Simulation summary

| compound | symmetry | system | theory | remark | result |
|---|---|---|---|---|---|
| gas-phase protolysis TS, RuOF₄ + HN(CH₃)₂ ⟶ RuO(N(CH₃)₂)F₃ + HF | - | along the singlet reaction coordinate | ωB97X-D3(BJ) | - | absolute frequency of the imaginary mode 629 1/cm; Hirshfeld partial charge summed over the first reactant's atoms -0.20 e |
| F-43m BP with [C_P] = 1.3×10²¹ cm⁻³ (3.12% of P sites) | - | non-SOC calculation, ordered array of neutral impurities, host at its undoped r2SCAN lattice constants | r2SCAN | not checked against measurements | E_VBM − EF of the pure host at equal hole concentration with a homogeneous compensating background charge 0.357 eV |
| P21/c ZrO₂ with 6.25% of the cations replaced by Nd, charge-balanced by O vacancies at 1.56% site concentration | - | lattice-matched to the polar phase's (001) plane under -2% biaxial strain, own minimum-energy orientation, cation disorder from a single Zr₃₀Nd₂O₆₃ SQS | r2SCAN+rVV10 | - | mean Bader charge on Nd atoms 2.19 e; mean Bader charge on Zr atoms 2.67 e; mean Bader charge on O atoms -1.34 e |
| Ca grain-boundary diffusion in fcc Rh along the Σ5 (310)[001] symmetric tilt boundary | - | - | r2SCAN | this method missed its lab check | activation energy Q for diffusion parallel to [001], incl. any defect formation 2.91 eV; activation energy Q for diffusion parallel to [1-30], incl. any defect formation 3.19 eV; activation energy difference relative to bulk diffusion, along the easiest direction -0.25 eV; activation enthalpy of s·δ·Dgb relative to volume diffusion, lowest-energy direction -2.01 eV |
| Cl-terminated Si(100)-(2×1), one Cl per dimer atom | - | etch step (*Ge)2(*SiCl)SiCl + Cl(g) → (*Ge)(*SiCl)SiCl2 + *Ge• (Cl• breaking the Si-Ge back bond, from the Si side; Ge in place of two of the site's Si neighbours), cell area 1.18 nm² | r2SCAN+rVV10 | its electronic state is in doubt | d(Si–Cl) of the new bond in the product 2.08 Å |
| amorphous In-Ga-Zn oxide (In:Ga:Zn = 1:2:1) | - | O atom (neighbours Ga at 1.79 Å (which has 4 O), Zn at 1.94 Å (4 O), Ga at 2.00 Å (4 O); 2.64 Å from the defect) at interstitial H (charge -1; as H on metal; nearest metals Ga at 1.6 Å, Ga at 2.7 Å, Zn at 2.7 Å, Zn at 3.0 Å and Zn at 3.3 Å) | HSE06 ΔSCF on r2SCAN geometries | not checked against measurements; a learned potential made the glass; usually not the lowest form at this charge; without the cell's charged background, about 0.2 eV higher per unit of positive charge | XPS chemical shift ΔEb of the O 1s level relative to its mean in the defect-free film -0.06 eV |
| C-substituted t-phase ZrO₂ (space group P42/nmc), 3.12% of anion sites C, 3.12% of O sites vacant for charge compensation | - | Zr₃₂C₂O₆₀ supercell, zero stress | r2SCAN | the same calculation in r2SCAN+rVV10 missed its lab check | total energy relative to the ferroelectric orthorhombic phase (Pca21) -3.5 meV per formula unit |
| one Si atom on free-standing graphene with a six-atom hole (one ring) whose 6 rim atoms each carry one F | - | - | HSE06-D3(BJ) on r2SCAN+rVV10 geometries | r2SCAN+rVV10 missed the one such barrier measured; a trap on the path costs more to leave; leaving the opening costs more; partly strain, at r2SCAN+rVV10's lattice constant | through-sheet diffusion barrier measured from the landing position 0.70 eV |
| amorphous In-Ga-Zn oxide (In:Ga:Zn = 3:1:2) | - | O atom (bonded to 1 In, 1 Ga and 1 Zn; 3.23 Å from the defect) at interstitial H (charge -1; as a hydroxyl; nearest metals Ga at 2.4 Å, Ga at 2.5 Å, In at 2.6 Å, In at 2.7 Å and Zn at 3.2 Å) | r2SCAN | not checked against measurements; a learned potential made the glass; it may ionize in a larger cell; metals trap two of the electrons, and in HSE06 such forms are almost never as stable as charge +1; without the cell's charged background, about 0.2 eV higher per unit of positive charge; with the core hole its sign may differ | initial-state O 1s core-level shift (CLS) from the mean O binding energy in the defect-free film -0.25 eV; defect-induced initial-state shift in the O 1s binding energy of the same atom -0.02 eV |
| GaF3(01-12) with one added GaF3 unit | - | reaction Ga* + 3 F* + 2 CH3OH(g) → GaF(OCH3)2(g) + 2 HF(g) at the added Ga atom (originally bonded to 6 F), 2.01 nm² cell | ωB97M-V//r2SCAN+rVV10 | r2SCAN+rVV10 missed its lab check on which materials etch | energy of the overall reaction per atom removed 3.27 eV |
| alpha-aluminium oxide | R-3c, no. 167 | Ge-Zr pair (GeAl–ZrAl), charge -1, spin 1/2, about C3 symmetry, nucleus: Zr with 6 O at 2.01 to 2.18 Å, part of the defect, 2.68 Å from the atom with the most spin | PBEsol on HSE06 geometries | the isotropic part is numerically unsure by about 3 MHz; the isotropic part lacks core polarization | isotropic hyperfine parameter a for zirconium-91 -25.2 MHz |
| wurtzite GaN | P63mc | B on Ga's site next to In on Ga's site, charge +1, spin 1/2, about C1 symmetry, nucleus: In with 4 N at 2.09 to 2.16 Å, part of the defect, 3.83 Å from the atom with the most spin | DD-PBE0 on HSE06 geometries | the isotropic part lacks core polarization | isotropic part of the ¹¹⁵In hyperfine interaction -3.13 MHz; axial hyperfine parameter b for indium-115 (with A∥ = a + 2b) 0.31 MHz |
| amorphous SiO₂ with surface densities of 2.1 OSi(CH3)3 per nm² and 2.1 OH per nm² | - | one impact of a neutral 50 eV Ar atom, along the normal, aimed 0.1 Å from the highest Si atom, closest distance of the line 1.55 Å to H 1.8 Å above the top and 1.67 Å to H 1.9 Å above the top, with the slab at 0 K, when the force on the projectile is greatest | r2SCAN molecular dynamics | one trajectory, not a mean; a learned potential made the glass | F_projectile 79.6 eV/Å; distance between the projectile and the nearest Si atom 1.37 Å; depth of the projectile relative to the highest host atom (positive below, negative above) -1.19 Å |
| the reactant complex of the gas-phase protolysis Ti(CH3)Cl3 + HCOOH → Ti(HCOO)Cl3 + CH4 | - | singlet | PW6B95-D3(BJ)//ωB97X-D3(BJ) | not checked against measurements | enthalpy change from the free reactants at 298 K -38.9 kJ/mol |
| Ge(SiH₃)(OH)₂-SiH₃ + H₂O₂ reaction in water (Ge–Si bond oxidation, cluster model of SiGe) | - | stepwise oxidation mechanism, 6 additional explicit waters, etchant concentration 1 mol/L | r2SCAN-D4/SMD//B3LYP-D4 | this method missed its lab check; ωB97M-V's barriers for Ge and SiGe are far above those from measured etch rates | log10(k_Eyring/s⁻¹) per bond at 25 °C with 1 mol/L etchant 1.4 |
| baddeleyite (zirconium oxide) | - | N-Si pair (NO–SiZr), lowest-energy configuration for each charge state | HSE06 | the supercell may bias an open shell's anisotropy; a charge isn't stable at this strain; not checked against measurements | E_f(strained) − E_f(unstrained) for q = +2 at EF = E_VBM, hydrostatic ΔV/V0 = -1.5% 35 meV; change in defect formation energy at +2% biaxial strain in the (001) plane for charge state +2, with the Fermi level at the VBM -21 meV; formation energy change ΔE_form at the VBM for defect charge +2 (uniaxial stress ∥ [100], +1% strain) 51 meV |
| bare TiO₂ rutile (110) surface | - | surface Ti atom (bonded to H and 5 O; 1.0 Å below the adsorbate-free surface's top heavy atom) beside the adsorbed product of the step H2 → H* + H* (H2 dissociates at a bond to H), 0.87 nm⁻² coverage | r2SCAN on r2SCAN+rVV10 geometries | the product may have lower forms | ground-state partial charge on Ti from Bader analysis 2.21 e |
| tetragonal (P42/nmc) HfO2 with La on 6.25% of the cation sites and V on 6.25% of the cation sites | - | stress-free, one quasi-random Hf28La2V2O64 cell | r2SCAN+rVV10 | this method missed its lab check; the tetragonal cell is distorted, and is tetragonal only on average | total energy relative to the ferroelectric orthorhombic phase (Pca21) -20.8 meV per formula unit |
| β-Si₃N₄(0001) surface terminated with 6.0 NH₂ and 6.0 NH per nm² | - | band of the C-C stretch of CH3 bonded to C (mixed with the skeletal bend at C bonded to three C and Hf; one mode per cell) at the reacting site after the step N-H* + Hf(MeCp)2Me(OMe) → N-Hf(MeCp)2(OMe)* + CH4, simulation cell of 1.5 nm² | PBEsol | the product may have lower forms | average length of the stretching bonds 1.494 Å |
| clean (110) surface of tungsten | - | surface W atom (bonded to 10 W, and to Se of the adsorbate; level with the adsorbate-free surface's top heavy atom; one of 3 alike) beside reacted H2Se (split into Se (on W) and 2 × H (on W)), 0.88 nm⁻² coverage | r2SCAN ΔSCF on r2SCAN+rVV10 geometries | its lab check passed, but had no case like this; other products may be lower | W 4f7/2 core-level binding energy relative to EF (calibrated against one experimental peak) 31.25 eV; W 4f7/2 chemical shift referenced to the substrate's own W 4f7/2 line -0.14 eV; initial-state contribution to the W 4f7/2 core-level shift relative to the substrate peak 0.00 eV; final-state contribution to the W 4f7/2 core-level shift relative to the substrate peak -0.14 eV |
| amorphous indium gallium zinc oxide with an atomic ratio of In:Ga:Zn = 10:1:1 | - | In atom (bonded to 6 O; 3.70 Å from the defect) at an O vacancy holding one H (charge +1; as H on metal; the missing O was bonded to 2 Ga and 1 Zn; nearest metals Ga at 1.8 Å, Zn at 1.9 Å, Ga at 2.8 Å, Ga at 3.2 Å and In at 3.5 Å) | LAK on r2SCAN geometries | such values missed their lab check, which had only other elements; a learned potential made the glass | ¹¹⁵In NMR quadrupolar coupling parameter C_Q 163 MHz |
| SiHI₂/Si-terminated Mo₃Si(110) with an Cl precoverage of 8.9 nm⁻² | - | A = 1.35 nm² | rev-vdW-DF2 | this method missed its lab check on clean surfaces; the surface itself rearranges; an adsorbed state may be short-lived | change in E_ads with respect to the pristine surface (positive = less strongly bound) 2.64 eV |
| the transition state of the gas-phase ligand exchange AlH2Cl + SiH4 → AlH3 + SiH3Cl | - | singlet path | ωB97X-D3(BJ) | - | forming Si–Cl bond length 2.36 Å; Mayer bond order of the developing silicon–chlorine bond 0.60 |
| amorphous ZnSnO3 | - | reaction Zn-O + HCl → Zn-Cl + H-O of one molecule with one Zn-O bond, at one 1.93 Å bond picked as typical, with the attacked Zn bonded to 4 O, and the leaving O to 3 Zn and 1 Sn at angles of 110°, 119° and 126° to the bond | r2SCAN+rVV10 | this method missed its lab check on reaction energies; a learned potential made the glass; other bonds change too; the search is unsure in glasses with a metal; the molecule falls apart with no barrier; the attacked bond doesn't fully break; the energy may include a settling of the glass | ΔGr (T = 25 °C, pi = 1 bar for every gas) 0.92 eV; ΔGr (T = 400 °C, pi = 1 bar for every gas) 1.55 eV; ΔGr (T = 900 °C, pi = 1 bar for every gas) 2.38 eV |